DFT results

## 2H-tungsten diselenide in P6₃/mmc, hexagonal, vacancy on the Se sublattice, 2H polytype, at the measured lattice, charge 0, atom: W with 5 Se at 2.49 to 2.53 Å, 2.5 Å from the defect
HSE06 ΔSCF on r2SCAN geometries results
remark: such values missed their lab check, which had only other elements
W 4f core-level shift (CLS) referenced to the ideal bulk crystal: 0.02 eV

## 2H-tungsten disulfide, vacancy on the S sublattice, 2H polytype, at the measured lattice, charge 0, atom: W with 5 S at 2.37 to 2.40 Å, 2.4 Å from the defect
PBEsol ΔSCF on r2SCAN geometries results
remark: such values missed their lab check, which had only other elements
W 4f core-level shift (CLS) referenced to the ideal bulk crystal: -0.09 eV